According to PBE+D4, a neutral bismuth monovacancy (V_Bi) (site 2 of 6) in Bi3Te2Se [P3m1] (36-atom cell, from the pure elements) (remark: doubtful: it includes the strain energy of another functional's geometry) has a formation energy of 1.80 eV.
At the PET-OMat-S (machine-learned potential) level, a neutral aluminum monovacancy (V_Al) (next to 1 As and 3 Sb) in Al2AsSb [R3m] (28-atom cell, from the pure elements) shows a formation energy of 2.35 eV.
According to DFT-PBEsol, a neutral H interstitial in hcp Y [P63/mmc] (36-atom cell, from the pure elements) has a formation energy of -1.08 eV.
According to GFN1-xTB (tight binding), a neutral monovacancy (V_Ru) in ruthenium metal [Fm-3m] (27-atom cell, from the pure elements) has a formation energy of 0.67 eV.
At the SevenNet-0+D3(BJ) (machine-learned potential) level, a neutral silicon monovacancy (V_Si) in magnesium metasilicate [C2/m] (30-atom cell, from the pure elements) shows a formation energy of 10.93 eV.
According to DFT-PBE, a neutral nitrogen monovacancy (V_N) (site 3 of 4) in Sc5AlN6 [P2/m] (24-atom cell, from the pure elements) (remark: doubtful: it includes the strain energy of another functional's geometry) has a formation energy of 3.39 eV.
According to DFT-r2SCAN, a neutral W vacancy in hP12-WB2 [P63/mmc] (48-atom cell, B-rich) has a formation energy of 0.95 eV.
At the WC level, a neutral Si vacancy in Hf3Si3N8 [R3] (28-atom cell, from the pure elements) (remark: doubtful: it includes the strain energy of another functional's geometry) shows a formation energy of 7.54 eV.
According to DFT-r2SCAN, a neutral H interstitial in wurtzite AlAs [P63mc] (36-atom cell, As-rich) has a formation energy of 2.04 eV.
At the DFT-PBEsol level, a neutral silicon monovacancy (V_Si) in FeSiAs [F-43m] (24-atom cell, from the pure elements) shows a formation energy of 1.30 eV.
At the SevenNet-l3i5 (machine-learned potential) level, a neutral gallium monovacancy (V_Ga) in InGaAsSb [R3m] (28-atom cell, from the pure elements) shows a formation energy of 1.25 eV.
According to PET-OMat-S (machine-learned potential), a neutral hydrogen interstitial defect (H_i) in Ta4NbC5 [C2/m] (30-atom cell, from the pure elements) has a formation energy of 1.88 eV.
According to DFT-r2SCAN, a neutral strontium monovacancy (V_Sr) in BST 50/50 [R3m] (40-atom cell, from the pure elements) has a formation energy of 9.74 eV.
At the DFT-PBE level, neutral interstitial oxygen (O_i) in InCuGa2O4 [P-6m2] (32-atom cell, from the pure elements) (remark: doubtful: it includes the strain energy of another functional's geometry) shows a formation energy of 0.21 eV.
According to PET-MAD-S 1.6 (machine-learned potential), a neutral Se vacancy (site 1 of 2) in Bi3SbSe2Te4 [Cm] (30-atom cell, from the pure elements) (remark: doubtful: it includes the strain energy of another functional's geometry) has a formation energy of 1.66 eV.
According to MACE-MPA-0 (machine-learned potential), a neutral S vacancy (site 2 of 4) in HgZnSSe [P3m1] (48-atom cell, from the pure elements) has a formation energy of 1.20 eV.